First-principles data

* Ca5In2P6 (Pbam): r2SCAN meta-GGA ρ_calc 3.36 g cm⁻³, cohesive energy Ec 3.82 eV per atom